Calculated properties

| formula | system | functional | remark | result |
|---|---|---|---|---|
| clean AlN(10-10) slab | C atom (in CH3; bonded to 3 H, and to Al of the surface; one of 2 alike) of reacted GaMe3 (split into CH3Ga (on Al and N) and 2 × CH3 (on Al)), at a coverage of 1.08/nm² | r2SCAN on r2SCAN+rVV10 geometries | other products may be lower | ground-state q_Bader(C) -0.68 e; Bader charge of C with the core hole (hole charge included) -1.35 e; Bader electrons gained by the adsorbate upon core-hole creation (overestimates the charge transfer) 0.19; range of initial-state C 1s core-level shifts among like atoms (max − min) 0.12 eV |
| the gas-phase dissociative ionization e⁻ + Si(NMe2)4 → Si(NMe2)3⁺ + NMe2 + 2 e⁻ | - | ωB97M-V//ωB97X-D3(BJ) | not checked against measurements | thermochemical threshold Eth(0 K) 9.09 eV |
| N in place of O at the 180° domain wall on (010) in polar orthorhombic (Pca21) HfO2 | with the tetragonal pattern reversed and the polar layers in register, which is locally Pbca, charge -1, defect at (0.25, 0.75, 0.25) of the non-polar parent's cell, 3-fold O site, one defect per 53 Å² of wall, wall moving with oxygen staying in its cation tetrahedron | PBEsol on r2SCAN+rVV10 geometries | not checked against measurements | pristine-wall migration barrier for the same area of wall 1.937 eV |
| TaF₅ on Si(100)-(2×1) with each dimer atom capped by a single H | adsorbed without dissociation, 0.85/nm² | RPBE-D3//r2SCAN+rVV10 | not checked against measurements; counts from the monomer, though the vapour can be largely dimers | Ead (negative values indicate attraction to the surface) -0.40 eV |